{"formula": "LaCrO4", "sg": "P21/c", "case": "Cl substituting for O (site 1 of 4), 1 in 16", "xc": "hybrid DFT (HSE06)", "substitutional energy [eV]": 1.19}
{"formula": "Ti6Al7", "sg": "R-3m", "case": "Ge substituting for Al (6-fold site), 1 in 28", "xc": "r²SCAN+D3(BJ)-ATM", "substitutional energy [eV]": 0.27}
{"formula": "AgGa2Se4 (silver gallium selenide)", "sg": "I-4, #82", "case": "zinc-on-gallium substitution (site 2 of 2), 1 out of 10", "xc": "DFT-PBEsol", "substitutional energy [eV]": 0.87}
{"formula": "Ge1 La2 O9 Zr2", "sg": "C2/m, #12", "case": "nitrogen-on-oxygen substitution (site 3 of 7), 1 out of 18", "xc": "DFT-PBEsol", "substitutional energy [eV]": 4.94}
{"formula": "intermetallic LaYPd2", "sg": "P4/mmm, #123", "case": "nickel-on-palladium substitution, 1 out of 16", "xc": "r²SCAN+rVV10", "substitutional energy [eV]": 1.22}
{"formula": "intermetallic BaCoGa6", "sg": "P4/mmm, #123", "case": "copper-on-cobalt substitution, 1 out of 4", "xc": "DFT (r2SCAN)", "substitutional energy [eV]": -0.48}
{"formula": "intermetallic Ti4CoCu3", "sg": "P4mm, #99", "case": "molybdenum-on-titanium substitution (site 1 of 3), 1 out of 16", "xc": "PET-OMat-S (machine-learned potential)", "substitutional energy [eV]": 0.43}
{"formula": "YSc2Rh3", "sg": "P4/mmm", "case": "Au substituting for Rh (13-fold site), 1 in 12", "xc": "hybrid DFT (HSE06)", "substitutional energy [eV]": 0.99}
{"formula": "4H-ZnS", "case": "lead-on-zinc substitution (site 1 of 2), 1 out of 16", "xc": "DFT-PBEsol", "substitutional energy [eV]": 2.14}
{"formula": "TiMo3S5Se3", "sg": "Cm", "case": "As substituting for Se (site 2 of 3), 1 in 6", "xc": "r²SCAN+rVV10", "substitutional energy [eV]": 1.59}
{"formula": "CaCrNiAs2", "sg": "I-4m2", "case": "Cu substituting for Cr, 1 in 5", "xc": "MACE-MPA-0 (machine-learned potential)", "substitutional energy [eV]": -0.22}
{"formula": "Ga3Al4N7 (gallium aluminum nitride)", "sg": "C2/m, #12", "case": "lead-on-aluminum substitution (site 2 of 2), 1 out of 16", "xc": "PET-OMat-S (machine-learned potential)", "substitutional energy [eV]": 7.23}
{"formula": "mitrofanovite Pt3Te4", "case": "cadmium-on-platinum substitution (next to 3 Pt and 3 Te), 1 out of 12", "xc": "DFT (r2SCAN)", "substitutional energy [eV]": 1.08}
{"formula": "OsSi2 (osmium silicide)", "sg": "Cmce, #64", "case": "manganese-on-osmium substitution (site 2 of 2), 1 out of 8", "xc": "hybrid DFT (HSE06)", "remark": "doubtful: it includes the strain energy of another functional's geometry", "substitutional energy [eV]": 2.19}
{"formula": "MgYbGa4", "sg": "P-6m2", "case": "Ca substituting for Yb, 1 in 6", "xc": "DFT-PBEsol", "substitutional energy [eV]": 0.33}
{"formula": "intermetallic Cu7In6", "sg": "R-3m, #166", "case": "mercury-on-indium substitution (16-fold site), 1 out of 24", "xc": "r²SCAN+SOC", "remark": "doubtful: it includes the strain energy of another functional's geometry", "substitutional energy [eV]": 0.10}
{"formula": "La3Pt2In3", "sg": "P-62m", "case": "Gd substituting for La, 1 in 9", "xc": "hybrid DFT (HSE06)", "substitutional energy [eV]": 0.11}
{"formula": "Be3ZnTe4 (beryllium zinc telluride)", "sg": "P-43m, #215", "case": "gallium-on-beryllium substitution, 1 out of 12", "xc": "DFT (r2SCAN)", "substitutional energy [eV]": 1.36}
{"formula": "Y4RhAl", "sg": "F-43m", "case": "Ge substituting for Al, 1 in 4", "xc": "hybrid DFT (HSE06)", "substitutional energy [eV]": -0.33}
{"formula": "intermetallic LaGa3", "sg": "C2/m, #12", "case": "tin-on-gallium substitution (site 3 of 3), 1 out of 24", "xc": "hybrid DFT (HSE06)", "remark": "doubtful: it includes the strain energy of another functional's geometry", "substitutional energy [eV]": 0.73}
{"formula": "SrMg2I6 (strontium magnesium iodide)", "case": "bromine-on-iodine substitution (next to 2 Mg and 1 Sr) in a sheet, 1 out of 18", "xc": "DFT (r2SCAN)", "substitutional energy [eV]": -0.58}
{"formula": "NaCl-type SnSe", "case": "tungsten-on-tin substitution, 1 out of 16", "xc": "DFT (r2SCAN)", "substitutional energy [eV]": 3.07}
{"formula": "SmTlS2 (samarium thallium sulfide)", "sg": "R-3m, #166", "case": "bismuth-on-samarium substitution, 1 out of 7", "xc": "DFT-PBEsol", "substitutional energy [eV]": 3.60}
{"formula": "Cu2 Ge1 S1 Se2", "sg": "Cm, #8", "case": "nitrogen-on-sulfur substitution, 1 out of 6", "xc": "r²SCAN+D3(BJ)", "substitutional energy [eV]": 1.38}